We ran ωB97M-V/SMD//B3LYP-D4 on the third transition state in the aqueous cleavage of the Si-Ge bond of SiH2-Ge on an edge of a ten-atom cage cut from silicon and capped with H, as on a (100) face, with Si elsewhere (a cluster model of SiGe) by F⁻ (3 further explicit waters, etchant at 1 mol/L, associative path; at this point: Si-O forms and H transfer) and found that its IAO atomic charge at the Si centre is 0.94 e, its leaving-germanium IAO charge is -0.27 e and its WBI(Si–O, forming) is 0.39.
When the fifth transition state in the aqueous cleavage of the Si-N bond of Si(NH2)(OH)2-N(SiH3)2 (a cluster model of silicon nitride) by two HF (3 further explicit waters, etchant at 1 mol/L, its parts already together, associative path; at this point: Si-N breaks) is calculated with ωB97M-V/SMD//B3LYP-D4, the IAO atomic charge at the Si centre is 1.95 e and the leaving-nitrogen IAO charge is -1.18 e.
We ran ωB97M-V/SMD//B3LYP-D4 on the third intermediate in the aqueous cleavage of the Si-Si bond of SiF3-SiH2SiH3 (a cluster model of silicon) by F⁻ (3 further explicit waters, etchant at 1 mol/L, associative path; at this point: with the bond broken and a new group on the center) and found that its IAO atomic charge at the Si centre is 2.08 e, its leaving-silicon IAO charge is -0.33 e and its Wiberg bond index (WBI) for the new Si-O bond is 0.59.
We ran ωB97M-V/SMD//B3LYP-D4 on the second intermediate in the aqueous cleavage of the Si-H bond of SiH(SiH3)(OH)-H (a cluster model of silicon) by OH⁻ (3 further explicit waters, etchant at 1 mol/L, associative path; at this point: with the bond broken and a new group on the center) and found that its IAO atomic charge at the Si centre is 1.23 e and its leaving-hydrogen IAO charge is -0.50 e.
We ran ωB97M-V/SMD//B3LYP-D4 on the intermediate in the aqueous cleavage of the Si-C bond of Si(CH3)(OH)2-CH3 (a cluster model of a low-k organosilicate) by HF (3 further explicit waters, etchant at 1 mol/L, dissociative path; at this point: with the bond broken and nothing in its place) and found that its IAO atomic charge at the Si centre is 1.78 e and its leaving-carbon IAO charge is -0.69 e.
We ran ωB97M-V/SMD//B3LYP-D4 on the second intermediate of Si–Si bond scission in Si(SiH3)(OH)2–SiH3 (Si cluster model) by aqueous OH⁻ (2 further explicit waters, etchant at 1 mol/L, associative path; at this point: with the bond broken and a new group on the center) and found that its IAO atomic charge at the Si centre is 1.52 e and its leaving-silicon IAO charge is -0.27 e.
We ran ωB97M-V/SMD//B3LYP-D4 on the second intermediate (Int2) in aqueous F⁻ cleavage of the Si-Ge bond in the Si(OH)2F-GeH3 SiGe cluster model (3 further explicit waters, etchant at 1 mol/L, associative path; at this point: with the bond broken and a new group on the center) and found that its IAO atomic charge at the Si centre is 2.05 e and its leaving-germanium IAO charge is -0.34 e.
When the second intermediate in the aqueous cleavage of the Si-Si bond of Si(OH)-Si at a corner of a ten-atom cage cut from silicon and capped with H, as on a (111) face (a cluster model of silicon) by water (helped by H3PO4) (3 further explicit waters, etchant at 1 mol/L, associative path; at this point: with the bond broken and a new group on the center) is calculated with ωB97M-V/SMD//B3LYP-D4, the IAO atomic charge at the Si centre is 1.11 e and the leaving-silicon IAO charge is -0.28 e.
We ran ωB97M-V/SMD//B3LYP-D4 on the sixth transition state in the aqueous cleavage of the Si-H bond of SiH(NH2)2-H (a cluster model of hydrogen-rich nitride or polysilazane) by water (3 further explicit waters, in pure water, associative path; at this point: H transfer) and found that its IAO atomic charge at the Si centre is 1.58 e and its leaving-hydrogen IAO charge is -0.41 e.